Calculated properties

formula & space group & case & functional & remark & result & expt. \\
\hline
In2PBr & Pmn21 & - & PBE+D3(BJ) & - & formation energy from the elements -0.3 eV atom⁻¹ & - \\
FeCo2 & P-3m1 & - & LDA & - & near-Fermi-level density of states (DOS, window half-width ≈ 0.2 eV) 1.256 states/eV per atom; Fermi-surface average of v$_F$ 2.653 10⁵ m/s; spin polarisation in the vicinity of the Fermi level -44.06 %; maximum atom-resolved spin moment 2.271 Bohr magnetons & - \\
Li$_2$FeCoO$_4$ & R$\bar{3}$m & cadmium substituting for lithium, site fraction 1/8 & PBEsol & - & energy of substitution 4.3 eV & - \\
TaAl(11$\bar{2}$0) & P$\bar{6}$m2 & 8.8-Å-thick slab & optB86b-vdW & - & near-Fermi-level density of states (DOS, window half-width ≈ 0.2 eV) 0.756 states/eV per atom & - \\
Mo$_2$SSe$_3$ & P2/m & two-dimensional structure, 2-layer slab & PBE+D3(BJ) & - & calculated energy band gap 1.2 eV & - \\
GdPd$_2$P$_2$ & I4/mmm & platinum substituting for palladium, site fraction 1/10 & PBE & - & near-Fermi-level density of states (DOS, window half-width ≈ 0.4 eV) 0.561 states/eV per atom; spin polarisation in the vicinity of the Fermi level -41.86 %; total magnetic moment per cell 34.45 Bohr magnetons; maximum atom-resolved spin moment 6.893 Bohr magnetons & - \\
LiAg(001) & I4$_1$/amd & 9.1-Å-thick slab & PBE & - & vacuum work function 3.3 eV & - \\
sulphohalite (Na$_6$S$_2$O$_8$FCl) & - & - & HSE03 & - & calculated largest eigenvalue gap in the neighborhood of the Fermi level 6.357 eV; calculated gap between the highest occupied and lowest unoccupied levels 6.357 eV & - \\
elemental silicon-III & - & - & HSE06 & - & calculated energy band gap 0.0 eV & band gap = 0.03 eV (BC8, direct) \\
WMo2 & Fmmm & (010) surface, 11.1 Å film & PBEsol & - & near-Fermi-level density of states (DOS, window half-width ≈ 0.2 eV) 0.761 states/eV per atom & - \\
CdHg$_3$Te$_4$ & P$\bar{4}$3m & gallium substituting for cadmium, site fraction 1/4 & PBEsol & doubtful & energy of substitution 0.4 eV & - \\
Al$_2$SeS & P$\bar{6}$m2 & neutral sulfur self-interstitial, +1.5% biaxial strain in the (0001) plane of the ordered structure, 32-atom supercell & HSEsol & - & calculated largest eigenvalue gap in the neighborhood of the Fermi level 1.846 eV; calculated gap between the highest occupied and lowest unoccupied levels 1.846 eV & - \\
HfSSe & P3m1 & sheet, 2 layers & HSE06@PBE & - & E$_{vac}$ − E$_{CBM}$ 4.7 eV & - \\
tetragonal cuprous mercuric iodide & - & - & MACE-MPA-0 (machine-learned potential) & - & formation energy from the elements -0.4 eV atom⁻¹ & - \\
Cs$_2$LiIrC$_6$N$_6$ & Fm$\bar{3}$m & neutral nitrogen on the carbon site, supercell size: 32 atoms, reference: pure elements & MACE-MPA-0 (machine-learned potential) & doubtful: the cell's symmetry or starting geometry may have kept it from a lower structure & E$_f$ 0.2 eV & - \\
Ta$_4$Fe$_4$BiSb$_3$ & P$\bar{4}$3m & - & MACE-MPA-0 (machine-learned potential) & - & bulk modulus K 218 GPa & - \\